DFT-r2SCAN gives Hg₄SSeTe₂ (R3̄m, No. 166) (at a pressure of 1.5 GPa) a density of states within about 0.2 eV of the Fermi level of 0.535 states/eV per atom.